DFT results

O'3-sodium nickel oxide in #12; r2SCAN+U; shear modulus 81 GPa; Young's modulus 199 GPa
MnFe2Co3 in #123; r²SCAN; density 8.25 g/cm³; energy above competing phases 2 meV/atom; cohesive energy 4.68 eV/atom; states at Fermi level 0.15 per eV per atom
Sc4GeTe3 in C2/m; r²SCAN; density 5.39 g/cm³; energy above competing phases 3 meV/atom; cohesive energy 4.63 eV/atom; states at Fermi level 0.53 per eV per atom
GdIrSi3 in #107; r²SCAN; bulk modulus 137 GPa
Li2AgIn in #216; r²SCAN; contrast of the reflectance between polarisations at 350 nm 0 points
Cs2NaNbSe4 in #70; r2SCAN+rVV10; magnetic moment 0.00 μB/atom
Nb5Bi in #131; r2SCAN, from the optical spectrum; plasma energy of the free electrons 2.22 eV
TiRhSi in #62, (201) surface; r²SCAN; surface energy 2.37 J/m2
InGeSe3 in R-3, temperature: 600, bands: hse06, carriers: electrons, doping: 19; r2SCAN's bands fitted to HSE06's (with spin-orbit coupling); band gap of the bands used, in HSE06 with spin-orbit coupling 1.41 eV
LuMoO4 in #15; r²SCAN; free path beyond which half of the heat is carried at 300 K by the Boltzmann equation in r2SCAN 33.8 nm; share of the heat-carrying phonons' scattering that is by four-phonon collisions at 300 K by the Boltzmann equation in r2SCAN 4.0 %
Al2TeO6 in #136; r²SCAN; lattice thermal conductivity in its best direction at 300 K by the Boltzmann equation in r2SCAN 35.64 W/(m K)
AgGaSnSe4 in #82; HSE06+D3; calculated least direct gap 1.88 eV; density 5.65 g/cm³; energy above competing phases 18 meV/atom [observed: AgGaSnSe4 (tetragonal): density = 5.419 g/cm³ (calculated from X-ray cell)]
ScHf in #187; Ziman's formula (on r2SCAN's electron-phonon coupling, with PBEsol's spin-orbit correction); rise of the phonon-limited resistivity with temperature at 300 K in r2SCAN, with any correction for spin-orbit coupling 0.355 % per K
Mg2VRh5B2 in #127; GGA-PBEsol; density 8.42 g/cm³; energy above competing phases 15 meV/atom; states at Fermi level 0.31 per eV per atom
Dy2SnS5 in Pbam; r2SCANh; formation energy -1.70 eV/atom
hexavanadium tridecaoxide (V6O13) in #12; r2SCAN+U; formation energy -2.40 eV/atom [observed: formation enthalpy = -2.4302 eV/atom]